Q: What does r²SCAN+rVV10 give for Sc3BiSe4TeS in Cm, #8?
A: The directional harmonic mean hole mass ⟨1/mh*⟩⁻¹ is 0.764 mₑ and the mixing energy relative to Bi4Se4TeS and Sc4Se4TeS in the C2/m structure is 8.893 meV per atom.

Task: estimate the DFT (PBEsol) result for Sr2Zn2BiAsF2 in Imma (remark: doubtful: the gap is so narrow that the bands may be inverted).
Answer: directional harmonic mean hole mass ⟨1/mh*⟩⁻¹ 0.254 mₑ

Q: What does mTASK give for CdSnO3 in R3c?
A: The directional harmonic mean hole mass ⟨1/mh*⟩⁻¹ is 1.988 mₑ.

Q: What does HLE17 give for Na2PtI6 in R-3, #148?
A: The directional harmonic mean hole mass ⟨1/mh*⟩⁻¹ is 0.753 mₑ.

Task: estimate the r2SCAN meta-GGA result for RbCl3 in P-1, #2 (remark: doubtful).
Answer: directional harmonic mean hole mass ⟨1/mh*⟩⁻¹ 2.889 mₑ

Q: What does HISS give for a sheet of FeWO4Cl in P4/nmm (2 layers) (remark: not the ground state)?
A: The directional harmonic mean hole mass ⟨1/mh*⟩⁻¹ is 4.228 mₑ and the largest local spin magnetic moment μ_spin is 4.170 Bohr magnetons.

Q: What does DFT (PBEsol) give for CsO4Br in I41/amd (remark: doubtful)?
A: The directional harmonic mean hole mass ⟨1/mh*⟩⁻¹ is 4.227 mₑ.

Q: What does DFT (PBEsol) give for RbAgF2 in R-3m, #166 (remark: doubtful)?
A: The directional harmonic mean hole mass ⟨1/mh*⟩⁻¹ is 4.286 mₑ.

Task: estimate the rVV10 result for Ti2PdS6 in P-1 (remark: doubtful).
Answer: directional harmonic mean hole mass ⟨1/mh*⟩⁻¹ 1.028 mₑ

Q: What does r²SCAN+D3(BJ) give for BaCdBiF in P4/nmm?
A: The directional harmonic mean hole mass ⟨1/mh*⟩⁻¹ is 0.285 mₑ.

Q: What does r2SCAN meta-GGA give for BeZnGe2N4 in Ama2, #40?
A: The directional harmonic mean hole mass ⟨1/mh*⟩⁻¹ is 1.272 mₑ.

Task: estimate the r2SCAN meta-GGA result for CuSn2GaO4 in C2/m, #12.
Answer: directional harmonic mean hole mass ⟨1/mh*⟩⁻¹ 1.054 mₑ